Formula & Space group & Theory & Minimum interatomic distance [Å] \\
\hline
Y2Zr2N3 & C2/m & DFT (r2SCAN) & 2.237 \\